Computed values

| Formula | Symmetry | Method | Remark | Energy relative to the composition-weighted average of TiO2 and TiS2 in their P42/mnm forms [meV/atom] |
|---|---|---|---|---|
| Ti2S3O | Amm2, #38 | SevenNet-l3i5 (machine-learned potential) | doubtful: the cell and its end members may not have kept one structure | 59.93 |